aqueous reaction in which water, with the aid of H3PO4, breaks the Si-Br bond on post-halogen-etch silicon (modeled as the cluster Si(SiH3)3-Br), 3 further explicit waters, etchant at 1 mol/L, associative path; LC-ωPBE-D3(BJ)/SMD//B3LYP-D4 (remark: this method missed its lab check); Gibbs free energy of the reactant complex relative to the separated reactants at 25 °C 19.2 kJ mol⁻¹; Gibbs free energy change for forming the intermediate adduct from the separated reactants at 25 °C 25.5 kJ mol⁻¹; free energy at 25 °C of the transition state TS2 for Si–Br cleavage with 2-fold H transfer relative to the reactants at infinite separation 25.2 kJ mol⁻¹; G(product complex) − G(separated reactants) at 25 °C 14.1 kJ mol⁻¹
aqueous cleavage of the Si-O bond of SiF-O at a corner of the cage Si4O6, whose other corners bear H (a cluster model of SiO2) by H3PO4, 3 further explicit waters, etchant at 1 mol/L, associative path; r²SCAN-D4/SMD//B3LYP-D4 (remark: this method missed its lab check); Gibbs free energy of the reactant complex relative to the separated reactants at 25 °C 27.0 kJ mol⁻¹; ΔG_TS1 relative to the sum of the isolated reactants (Si–O bond making, T = 25 °C) 32.5 kJ mol⁻¹; free-energy difference at 25 °C (first intermediate, an adduct, minus separated reactants) 17.5 kJ mol⁻¹; ΔG(separated reactants → transition state 2) for forming the Si–O bond at 25 °C 27.7 kJ mol⁻¹; second-intermediate free energy referenced to the free reactants (adduct, 25 °C) 5.1 kJ mol⁻¹; ΔG(INT3, adduct) vs. separated reactants at 25 °C 15.4 kJ mol⁻¹
the aqueous cleavage of the Si-O bond of Si(OSiH3)F2-OSiH3 (a cluster model of SiO2) by water (helped by H3PO4), 3 further explicit waters, etchant at 1 mol/L, associative path; LC-ωPBE-D3(BJ)/SMD//B3LYP-D4 (remark: this method missed its lab check); Gibbs free energy of the reactant complex relative to the separated reactants at 25 °C 19.2 kJ mol⁻¹; ΔG_TS1 relative to the sum of the isolated reactants (Si–O bond making, T = 25 °C) 48.4 kJ mol⁻¹; free-energy difference at 25 °C (first intermediate, an adduct, minus separated reactants) 42.4 kJ mol⁻¹; second-intermediate free energy referenced to the free reactants (adduct, 25 °C) 44.4 kJ mol⁻¹; ΔG(INT3, adduct) vs. separated reactants at 25 °C 52.7 kJ mol⁻¹; G(product complex) − G(separated reactants) at 25 °C 35.7 kJ mol⁻¹
the aqueous cleavage of the Ge-H bond of Ge(SiH3)2(OH)-H (a cluster model of SiGe) by OH⁻, 3 further explicit waters, etchant at 1 mol/L, associative path; r²SCAN-D4/SMD//B3LYP-D4 (remark: this method missed its lab check); Gibbs free energy of the reactant complex relative to the separated reactants at 25 °C 3.0 kJ mol⁻¹; ΔG_TS1 referenced to the separate reactants (Ge–O bond making and H transfer, T = 25 °C) 28.9 kJ mol⁻¹; free-energy difference at 25 °C (first intermediate, an adduct, minus separated reactants) 29.5 kJ mol⁻¹; relative Gibbs energy ΔG of INT2 (bond cleaved, incoming group bound to the central atom, 25 °C, separated reactants as zero) 80.7 kJ mol⁻¹; ΔG(separated reactants → H-transfer TS3) at 25 °C 75.2 kJ mol⁻¹; G(product complex) − G(separated reactants) at 25 °C -3.7 kJ mol⁻¹
aqueous-phase scission by H3PO4 of the Al–O linkage in the [Al(OH)3–OSi(OH)3]⁻ cluster representing a silicate of aluminum, 3 further explicit waters, etchant at 1 mol/L, a path on which the metal first binds the new group; ωB97M-V/C-PCM//B3LYP-D4 (remark: this method missed its lab check; includes the metal's uptake of water; the metal may hold too few waters; forms with a further bridge, which can be much lower, were left out); Gibbs free energy of the reactant complex relative to the separated reactants at 25 °C -13.6 kJ mol⁻¹; ΔG_TS1 relative to the sum of the isolated reactants (Al–O bond making, T = 25 °C) 5.3 kJ mol⁻¹; relative free energy ΔG of IM1 at 25 °C (bond still intact, new ligand other than water at the metal centre, separated reactants taken as zero) -62.9 kJ mol⁻¹; G_rel of the 2nd TS (2 H transfers, T = 25 °C, zero at isolated reactants) -3.9 kJ mol⁻¹; relative Gibbs energy ΔG of INT2 (bond uncleaved, incoming non-water group bound to the metal, 25 °C, separated reactants as zero) -18.1 kJ mol⁻¹; G_rel of the 3rd TS (Al-O bond-breaking step, T = 25 °C, zero at isolated reactants) -4.8 kJ mol⁻¹
breaking of the Si–C bond in Si(OH)3-CH2SiH3 (model cluster for SiC or SiCO) by aqueous HF, 2 further explicit waters, etchant at 1 mol/L, dissociative path; LC-ωPBE-D3(BJ)/SMD//B3LYP-D4 (remark: this method missed its lab check); Gibbs free energy of the reactant complex relative to the separated reactants at 25 °C 24.4 kJ mol⁻¹; Gibbs energy of the first transition state relative to the separated reactants (Si-C breaks and 2 H transfers, 25 °C) 160.7 kJ/mol; free energy of the bond-cleaved intermediate (no replacement group bound) with respect to the isolated reactants at 25 °C 129.5 kJ mol⁻¹; Gibbs free energy change from the free reactants to the second transition state (formation of the Si–F bond and 2 hydrogen transfers) at 25 °C 153.6 kJ mol⁻¹; G(product complex) − G(separated reactants) at 25 °C -74.9 kJ mol⁻¹
aqueous Si(NH2)3-OSiH3 + HF reaction (Si–O cleavage, silicon oxynitride cluster model), 3 further explicit waters, etchant at 1 mol/L, associative path; LC-ωPBE-D3(BJ)/SMD//B3LYP-D4 (remark: this method missed its lab check); Gibbs free energy of the reactant complex relative to the separated reactants at 25 °C 0.5 kJ mol⁻¹; ΔG_TS1 referenced to the separate reactants (Si–O bond making and H transfer, T = 25 °C) 27.7 kJ mol⁻¹; free-energy difference at 25 °C (first intermediate, an adduct, minus separated reactants) -12.6 kJ mol⁻¹; G_rel of the 2nd TS (2 H transfers, T = 25 °C, zero at isolated reactants) -12.9 kJ mol⁻¹; second-intermediate free energy referenced to the free reactants (adduct, 25 °C) -65.0 kJ mol⁻¹; Gibbs energy ΔG of transition state 3 (silicon–fluorine bond formation) at 25 °C with respect to the reactants at infinite separation -16.3 kJ mol⁻¹
the aqueous cleavage of the Si-O bond of Si(OSiH3)2F-OSiH3 (a cluster model of SiO2) by two HF, 3 further explicit waters, etchant at 1 mol/L, its parts already together, associative path; r²SCAN-D4/SMD//B3LYP-D4 (remark: this method missed its lab check); Gibbs free energy of the reactant complex relative to the separated reactants at 25 °C 31.4 kJ mol⁻¹; ΔG_TS1 referenced to the separate reactants (Si–F bond making and H transfer, T = 25 °C) 55.3 kJ mol⁻¹; free-energy difference at 25 °C (first intermediate, an adduct, minus separated reactants) 30.8 kJ mol⁻¹; G_rel of the 2nd TS (2 H transfers, T = 25 °C, zero at isolated reactants) 39.8 kJ mol⁻¹; second-intermediate free energy referenced to the free reactants (adduct, 25 °C) 44.8 kJ mol⁻¹; G_rel of the 3rd TS (Si-O bond-breaking step, T = 25 °C, zero at isolated reactants) 57.3 kJ mol⁻¹